Calculated properties

[PBEsol] SnAg4Cu in #12: bulk modulus = 109 GPa
[MACE-MPA-0 (machine-learned potential)] Cu2FeCl4 in I-42m: bulk modulus = 17 GPa
[HSE06] Ru4ZrMg in #216: bulk modulus = 219 GPa
[PET-OMat-S+D3(BJ) (machine-learned potential)] BaSrBiInS5 in Cmc21: bulk modulus = 45 GPa
[PET-OMAD-S (machine-learned potential)] KBC in P63/mmc: bulk modulus = 112 GPa
[r2SCAN] CuCaAs in #194: bulk modulus = 70 GPa
[PBEsol] BiGa2Cs2AsO in #8: bulk modulus = 25 GPa
[rVV10] Zr2TiSe4Te2 in C2/m: bulk modulus = 31 GPa